First-principles data

Task: estimate the CCSD(T)//ωB97X-D3(BJ) result for the gas-phase EI fragmentation P₂H₄ + e⁻ → [PH₂]⁺ + PH₂ + 2e⁻ (parent molecule: diphosphane) (remark: not checked against measurements).
Answer: thermochemical onset at 0 K 12.15 eV

Task: estimate the HSE06 hybrid DFT result for a N atom occupying a F lattice site in cubic calcium fluoride (remark: the host's gap may be too narrow).
Answer: double donor level (2+/+) above E_v 2.40 eV, double donor level (2+/+) below E_c 7.04 eV, donor level (+/0) above E_v 3.45 eV, donor level (+/0) below E_c 5.99 eV, acceptor level (0/-) above E_v 5.73 eV and acceptor level (0/-) below E_c 3.71 eV

Task: estimate the ωB97M-V/SMD//B3LYP-D4 result for the aqueous cleavage of the Ga-O bond of Ga(OH)2(H2O)-OIn(OH)2(H2O) (a cluster model of an oxide of In, Ga, Zn or Sn, such as IGZO or ITO) by oxalic acid (3 further explicit waters, etchant at 1 mol/L, a path on which the metal first binds the new group) (remark: this method missed its lab check; includes the metal's uptake of water; the metal may hold too few waters; forms with a further bridge, which can be much lower, were left out).
Answer: ΔE_el(separated reactants → product complex) -105.8 kJ mol⁻¹

Q: What does B2GP-PLYP-D3(BJ)//ωB97X-D3(BJ) give for the appearance of H⁺ from gaseous CuHCl under electron impact (co-products: CuCl + 2 e⁻) (remark: not checked against measurements)?
A: The thermochemical onset at 0 K is 14.41 eV.

Q: What does RPBE give for CuAu-type MgIn (remark: not checked against measurements)?
A: The squared Drude plasma frequency (ħω_p)² along a is 91.6 eV² and the (ħω_p,c)² is 77.3 eV².

Q: What does RPBE on r2SCAN geometries give for substitutional Ag on the Ta site in amorphous Ta₄N₅ (mean over sites) (remark: not checked against measurements; a learned potential made the glass; only 1 site gave a value; sites were chosen for an easy hop of the host's atom)?
A: The jump barrier into an adjacent tantalum vacancy is 1.18 eV.

Q: What does PBEsol ΔSCF on r2SCAN+rVV10 geometries give for a Cl atom (in Cl4Ta; bonded to Ta, and to Mo of the surface; one of 2 alike) of the adsorbed product of the step TaCl5 → TaCl4* + Cl* on clean Mo(110) (coverage 0.89 per nm²) (remark: its lab check passed, but had no case like this; the product may have lower forms)?
A: The Cl 2p3/2 binding energy (referenced to the Fermi level, calibrated to one measured line) is 199.13 eV.

Q: What does rev-vdW-DF2 give for H atom transfer from adsorbed CH₃C(CH)N to the Si-terminated CoSi₂(111) surface, leaving CH₂C(CH)N* (remark: this method missed its lab check)?
A: The E_TS − E_IS, with the adsorbed reactant as initial state is 1.16 eV.

Q: What does rev-vdW-DF2 give for the reaction Al(acac)* → Al* + acac* on Ir(111) (acac: acetylacetonate) (remark: this method missed its lab check; DFT didn't follow the whole path)?
A: The E_TS − E_IS, with the adsorbed reactant as initial state is 1.98 eV.

Q: What does rev-vdW-DF2 give for the reaction 31/2 [NiCl2]2(g) + 55/4 SiH4(g) → Ni31Si12(s) + 7/4 SiCl4(g) + 55 HCl(g) (remark: this method missed its lab check, putting depositions too far uphill)?
A: The E_elec(products) − E_elec(reactants) is -56.26 eV, the Gibbs free energy change at 200 °C for gaseous reactants and products each at 1 bar is -67.78 eV, the Gibbs free energy change at 300 °C for gaseous reactants and products each at 1 bar is -70.07 eV and the Gibbs free energy change at 400 °C for gaseous reactants and products each at 1 bar is -72.41 eV.

Q: What does CCSD(T)//ωB97X-D3(BJ) give for gaseous As(SH)3 (name: tris(sulfanyl)arsine) (remark: not checked against measurements)?
A: The vertical ionization energy is 9.02 eV, the adiabatic ionization energy (AIE) is 8.80 eV, the adiabatic EA is 0.93 eV and the vertical electron detachment energy of the anion is 2.65 eV.

Task: estimate the PBEsol at r2SCAN's lattice result for a Cl atom occupying a C lattice site paired with a N atom occupying a C lattice site in 4H-silicon carbide (4H polytype, charge 0, C1 symmetry) (remark: the structure may be metastable in r2SCAN).
Answer: average distance between the defect N atom and 3 neighboring Si atoms 1.763 angstrom

Q: What does DFT-LDA give for Cd-doped polar orthorhombic HfO₂ (Pca2₁) with Cd on 3.12% of cation sites and charge-compensating vacancies on 1.56% of O sites (stress-free, one quasi-random Hf31CdO63 cell, single domain, axis 1 the long one and 3 along the polarization as counted from fluorite) (remark: not checked against measurements)?
A: The d33 is -2.3 pm/V, the d31 is -1.0 pm/V, the d32 is -2.2 pm/V, the d15 is -1.2 pm/V, the d24 is 7.4 pm/V and the piezoelectric strain coefficient d33,f of a laterally clamped film, along c is -3.38 pm/V.

Q: What does r2SCAN+rVV10//rev-vdW-DF2 give for the reaction TiCl4* + SiH3* → TiCl3* + SiH3Cl* on Si-terminated C49-TiSi2(021) (axes a < c < b) (remark: this method puts whole depositions too far uphill; the surface itself rearranges)?
A: The reaction energy E_rxn, non-interacting separate adsorbates is -0.11 eV.

Q: What does r2SCAN ΔSCF on r2SCAN+rVV10 geometries give for a C atom (bonded to 2 H, C and Al; C-C 1.52 Å, C-Al 2.03 Å) of intact adsorbed AlEt3 on clean Si(100)-p(2×2) with buckled dimers (coverage 0.85 per nm²) (remark: not checked against measurements; at best metastable, as a reacted form is lower)?
A: The C 1s binding energy shift relative to C bonded to 2 H, C and Al in gas-phase triethylaluminum is -1.33 eV, the initial-state part of the C 1s shift (relative to C bonded to 2 H, C and Al in gaseous AlEt3) is 1.01 eV and the final-state (screening) part of the C 1s shift (relative to C bonded to 2 H, C and Al in gaseous AlEt3) is -2.34 eV.

Q: What does r2SCAN+rVV10 give for the ligand transfer F* + AlCl(CH3)2 → Cl* + AlF(CH3)2, which hands Cl to a top Zr atom (originally bonded to 6 F; already with 1 Cl in place of as many F) on β-ZrF₄(100) slab (1.54 nm² cell) (remark: not checked against measurements)?
A: The ΔE_ads before reaction (negative if bound) is -1.77 eV, the E_rxn, isolated reactants to isolated products is 0.41 eV, the energy of the adsorbed product state with respect to the separated reactants is -1.66 eV, the ΔE_des of the gaseous product is 2.08 eV and the net reaction energy including product desorption, relative to the separated reactants, for the lowest-energy surface form found is 0.27 eV.

Q: What does RPBE give for the [11̄0]-axis Σ3 (772̄)/(1 1 10) asymmetric tilt CSL boundary in W (bcc) (remark: the same calculation in r2SCAN missed its lab check)?
A: The σ_GB (grain boundary energy) is 1.729 J m⁻².

Task: estimate the ωB97M-V/SMD//B3LYP-D4 with no outer waters result for the aqueous conversion of [Zr(C2H3O2)(OH)4(H2O)]⁻ (distorted octahedral, singlet, ligand bound by 1 carboxyl O) to [Zr(C2H3O2)(OH)4]⁻ (octahedral, singlet, ligand bound by 2 carboxyl O) (balanced by liquid water; ligand, in any protonation state: acetate) (remark: not checked against measurements).
Answer: standard free energy change ΔG° at 25 °C -0.1 kJ mol⁻¹

Q: What does transition-state theory on optB88-vdW//r2SCAN+rVV10 (no better than guessing on published processes) give for the initial uptake of bis(tert-butylimido)bis(dimethylamido)molybdenum after the inhibitor ethanol (100 Pa; a full layer wherever it stays) on bare Mo(110) vs. amorphous Si₃N₄ (4.3 nm⁻² NH₂, 4.3 nm⁻² NH) (precursor at 10 Pa) (remark: r2SCAN+rVV10 missed its lab check on sticking probabilities; first steps on ideal surfaces, not a film's selectivity; one patch of a glass that a learned potential made; the limits are for a further step that takes 1 s or no time; the slab has a lower form; this approach missed its lab check on selectivity; uptake on Mo(110) is rough; uptake on Si3N4 is rough)?
A: The lower limit of log_10[R_uptake(Mo(110))/R_uptake(Si₃N₄)] at 150 °C is -34.2, the lower limit of log_10[R_uptake(Mo(110))/R_uptake(Si₃N₄)] at 250 °C is -28.1, the lower limit of log_10[R_uptake(Mo(110))/R_uptake(Si₃N₄)] at 350 °C is -24.1, the upper bound on log10 of the uptake-rate ratio, Mo(110) to Si₃N₄, at 150 °C is -18.1, the upper bound on log10 of the uptake-rate ratio, Mo(110) to Si₃N₄, at 250 °C is -14.9 and the upper bound on log10 of the uptake-rate ratio, Mo(110) to Si₃N₄, at 350 °C is -12.7.

Q: What does harmonic transition-state theory on RPBE//rev-vdW-DF2 give for RuH₂(PF₃)₄* → RuH₂(PF₃)₃* + PF₃* on Al-terminated RuAl(100) (remark: only an estimate, as no saddle converged)?
A: The log10 of the fraction of gas-phase collisions with the surface that lead to reaction at 300 °C is -9.9.

Q: What does PBE0-D3(BJ)//ωB97X-D3(BJ) give for the gas-phase dissociative electron attachment e⁻ + AlMe(NHMe) → AlMe + NHMe⁻ (remark: not checked against measurements)?
A: The thermochemical onset at 0 K is 2.42 eV.

Task: estimate the rev-vdW-DF2 result for HI adsorbed on bare NiAl(110) (coverage 1.08 per nm², reacted: split into I (on Al and Ni) and H (on Ni), 1 I-H bond opened) (remark: the same calculation in r2SCAN+rVV10 missed its lab check; other products may be lower).
Answer: reaction energy for chemisorption from the gas, with reaction at the surface (negative = exothermic) -1.88 eV

Q: What does GGA-PBEsol give for a rutile-type TiO₂–SiO₂ superlattice with (001) interfaces (2 and 2 cation planes in turn, stress-free, space group P21) (remark: not checked against measurements)?
A: The calculated E_g is 1.60 eV.

Q: What does transition-state theory on RPBE-D3(0) on r2SCAN+rVV10 geometries give for atomic chlorine (one atom) on free-standing pristine ML 1H-WS₂ (remark: not checked against measurements; the atom probably desorbs more easily than it passes; rough, by a factor of ten or more; no tunnelling)?
A: The decimal logarithm of the 25 °C crossing rate in s⁻¹ over the through-sheet barrier from the as-landed state is -138.8 and the decimal logarithm of the 400 °C crossing rate in s⁻¹ over the through-sheet barrier from the as-landed state is -55.5.